Computed values

According to r2SCAN meta-GGA, the recoil ejection of HCl from the surface of (0001) surface of α-quartz SiO₂, originally bare and siloxane-terminated, then dosed with 7.0 HCl per nm² (outward-normal kick to the whole HCl, not covalently bound to the surface, Cl topmost, 1.44 nm² surface cell at 0 K) has a Cl-H bond length within the group (before the kick) of 1.30 Å, a H-Cl distance at its nearest contact with the surface (before the kick) of 2.27 Å, a total Bader charge of the group (before the kick) of 0.00 e and a Bader charge of the kicked Cl (before the kick) of -0.39 e.